First-principles data

| Formula | Symmetry | Theory | Conduction-band effective mass [m_e] |
|---|---|---|---|
| C4Si3Ti | R3m, rhombohedral | hybrid DFT (HSE06) | 0.84 |